First-principles data

When gaseous TaF3Cl (name: chlorotrifluorotantalum) is calculated with ωB97M-V//ωB97X-D3(BJ), the proportion of Ta 5d character in the extra electron's orbital in the optimised anion structure is 63 %, the proportion of Ta 6s character in the extra electron's orbital in the optimised anion structure is 35 % and the root-mean-square (RMS) radius of the orbital occupied by the extra electron in the geometry-optimized anion is 1.6 Å.